Computed values

| crystal | system | theory | remark | diffusion energy barrier ΔE_diff (top of the easiest pathway through the glass, with the lowest-energy site as zero), median value for 5 cells [eV] |
|---|---|---|---|---|
| amorphous TiSi2O6 network | one He atom | r2SCAN on r2SCAN+rVV10 geometries | not checked against measurements; a learned potential made the glass; in some cells counted from a lower form of the glass | 0.30 |